DFT results

- amorphous SiO2 with 4.1 OH per nm², tetrakis(dimethylamido)hafnium adsorbed on a full inhibitor layer of trimethoxy(propyl)silane (bound by Si(nPr)(OMe)3 + H* → SiC5H13O2* + CH4O; 2.8 per nm²), less one molecule per cell,, 1.45 nm² cell, gas at 10 Pa: transition-state theory on ωB97M-V//r2SCAN+rVV10 (remark: not checked against measurements; one patch of a glass that a learned potential made; the slab has a lower form; with estimated vibrations) log10 of the equilibrium fractional coverage by the intact molecule, ignoring reactions (250 °C) -6.7